DFT results

monoclinic Y₃O₄ [C2/c, #15]; r²SCAN; computed smallest direct gap: 0.44 eV
GaHfF7 [Cmme]; r²SCAN+rVV10; computed smallest direct gap: 7.04 eV
rhombohedral GaMoO₃ [R3̄, #148]; HSE; computed smallest direct gap: 3.41 eV; calculated density: 6.76 g/cm³
CrTi2O6 [P42/mnm]; HSE; computed smallest direct gap: 1.74 eV; calculated density: 4.51 g/cm³; decomposition energy (negative if stable): 77 meV/atom
orthorhombic VBO₄ [C222₁, #20]; HSE; computed smallest direct gap: 4.52 eV; calculated density: 2.36 g/cm³; decomposition energy (negative if stable): -5 meV/atom
cubic CuFe₃O₆ [Ia3̄, #206]; HSE; computed smallest direct gap: 1.62 eV; calculated density: 5.34 g/cm³; decomposition energy (negative if stable): 104 meV/atom
orthorhombic Sr₅As₂S₂ [Cmcm, #63]; r²SCAN; computed smallest direct gap: 1.11 eV
NiAs2S4 [P-1]; r²SCAN+rVV10; computed smallest direct gap: 1.28 eV
monoclinic LaSc₂NbS₆ [P2₁/c, #14]; r²SCAN+rVV10; computed smallest direct gap: 0.69 eV
LiCuMn3Te4 [Pna21]; HSE; computed smallest direct gap: 1.39 eV
rhombohedral Al₃SbTe₃ [R3m, #160]; HSE; computed smallest direct gap: 1.43 eV
triclinic Zr₃Sb₂O₁₀ [P1̄, #2]; HSE; computed smallest direct gap: 4.51 eV; bandgap calculated with spin–orbit coupling (SOC): 4.35 eV